## Mg6VMn3Fe5H30 (No. 1)
hybrid DFT (HSE06) results
computed smallest direct gap: 2.36 eV

## Tl2CaCdF6 (No. 123)
hybrid DFT (HSE06) results
computed smallest direct gap: 4.42 eV

## MgSnO3 (No. 163)
DFT (r2SCAN) results
computed smallest direct gap: 3.48 eV

## BeSc2Te4 (No. 62)
hybrid DFT (HSE06) results
computed smallest direct gap: 1.22 eV
computed E_gap with SO coupling: 0.90 eV

## Ac3AlO6 (No. 36)
hybrid DFT (HSE06) results
computed smallest direct gap: 5.18 eV
computed E_gap with SO coupling: 5.07 eV
volumetric mass density: 7.85 g/cm³
energy above the lowest-energy combination of other phases: 16 meV/atom

## Y2(CN2)3 (No. 167)
hybrid DFT (HSE06) results
computed smallest direct gap: 5.32 eV

## Cs8(SH)4(SeH)3F (No. 6)
hybrid DFT (HSE06) results
computed smallest direct gap: 4.35 eV
computed E_gap with SO coupling: 4.32 eV

## Ba4Sb2Te (No. 122)
r²SCANh results
computed smallest direct gap: 1.79 eV
computed E_gap with SO coupling: 1.61 eV
volumetric mass density: 5.25 g/cm³
energy above the lowest-energy combination of other phases: -39 meV/atom

## Sr19O18(O2) (No. 126)
hybrid DFT (HSE06) results
computed smallest direct gap: 4.72 eV

## CaAg2Te2 (P-3m1)
hybrid DFT (HSE06) results
computed smallest direct gap: 1.82 eV
computed E_gap with SO coupling: 1.54 eV

## chalcopyrite-type CuPN2
hybrid DFT (HSE06) results
computed smallest direct gap: 3.72 eV
volumetric mass density: 5.30 g/cm³
energy above the lowest-energy combination of other phases: -13 meV/atom

## As2Te2S (No. 166)
hybrid DFT (HSE06) results
computed smallest direct gap: 0.95 eV

## BeHPO4·H2O (No. 1)
hybrid DFT (HSE06) results
computed smallest direct gap: 7.82 eV

## Sn3GeO8 (No. 113)
hybrid DFT (HSE06) results
computed smallest direct gap: 2.83 eV
computed E_gap with SO coupling: 2.83 eV

## Sr2Zr2V2O11 (R32)
hybrid DFT (HSE06) results
computed smallest direct gap: 4.30 eV
computed E_gap with SO coupling: 4.28 eV

## Li3InO3 (R-3)
hybrid DFT (HSE06) results
computed smallest direct gap: 5.00 eV
computed E_gap with SO coupling: 4.83 eV

## Mg2SnSe4 (Cmmm)
hybrid DFT (HSE06) results
computed smallest direct gap: 1.27 eV

## Cs4AsCl3 (P21)
hybrid DFT (HSE06) results
computed smallest direct gap: 1.39 eV

## Na2Ge2O5 (No. 46)
hybrid DFT (HSE06) results
computed smallest direct gap: 2.16 eV
computed E_gap with SO coupling: 2.16 eV

## Li4Fe3Cr3V2O16 (No. 2)
r²SCAN+U results
computed smallest direct gap: 1.02 eV

## CrVO4-type InPO4 (No. 63)
hybrid DFT (HSE06) results
computed smallest direct gap: 4.76 eV
volumetric mass density: 4.73 g/cm³
energy above the lowest-energy combination of other phases: -50 meV/atom
experiment: density 4.828 g/cm³ (orthorhombic)

## B4AsP3 (No. 121)
hybrid DFT (HSE06) results
computed smallest direct gap: 2.06 eV
computed E_gap with SO coupling: 1.86 eV

## BiMo2O7(O3) (No. 11)
hybrid DFT (HSE06) results
computed smallest direct gap: 3.48 eV

## Y2O2(O2) (No. 12)
hybrid DFT (HSE06) results
computed smallest direct gap: 5.09 eV